DFT results

With r²SCAN+U, we obtain for EuMn₂O₅ (europium manganese oxide) (Pbam) a reflectance (λ = 450 nm) of 24 %, a reflectance (λ = 550 nm) of 24 %, a reflectance (λ = 633 nm) of 23 % and a reflectance (λ = 650 nm) of 23 %.